Computed values

DFT-r2SCAN run on Ga4Al3N3P4 (Cm), C at the N position (next to 4 Al), 1 in 9 finished: a-axis length = 6.108 Å, cell parameter along the b axis = 3.527 Å, unit cell dimension c = 20.80 Å, average distance from the dopant site to its 4 nearest neighbors = 2.041 Å, change in average atomic volume = 0.046 %
DFT-r2SCAN run on TiV2Sn (P4_2/mmc), Nb at the Ti position, 12.5% Nb finished: a-axis length = 5.077 Å, unit cell dimension c = 4.951 Å, change in average atomic volume = 0.384 %